Mo(110), with half a layer of O in threefold hollows (2×1) versus amorphous Si3N4 with 4.3 NH2 and 4.3 NH per nm², initial uptake of MoF6 with no inhibitor, p_precursor = 10 Pa by transition-state theory on rev-vdW-DF2//r2SCAN+rVV10 (no better than guessing on published processes) (remark: this method missed its lab check on sticking probabilities; first steps on ideal surfaces, not a film's selectivity; one patch of a glass that a learned potential made; the slab has a lower form; this approach missed its lab check on selectivity; uptake on O-covered Mo may be too high) → log₁₀ of the ratio of uptake rates, O-covered Mo to Si3N4, at 250 °C 2.2